compound & space group & theory & result \\
\hline
Rb3NaW2O8 & P-3m1, No. 164 & r2SCAN meta-GGA & hull distance 1 meV/atom; cohesive energy per atom 5.36 eV atom⁻¹; density 4.98 g/cm³; formation energy with SOC -2.350 eV atom⁻¹ \\
Ca3CuRhO6 & C2/c, No. 15 & r2SCAN meta-GGA & hull distance 20 meV/atom; cohesive energy per atom 5.14 eV atom⁻¹; density 4.78 g/cm³ \\